First-principles data

Formula; System; Method; Remark; Solution energy relative to bixbyite Gd2O3 and monoclinic ZrO2 [eV per Gd]
Pca2_1 ZrO2 (001) slab in vacuum (6 cation layers); polar axis c, 1×2 cell, with 2 × (OH⁻ added on the positive face and H⁺ added on the negative face), doped with 2 Gd for Zr and 1 O vacancy per 53 Å² cell, dopants in the outermost cation layer at the polarization's positive face; LDA on r2SCAN+rVV10 geometries; "not checked against measurements; includes a lasting rearrangement of the host"; -0.324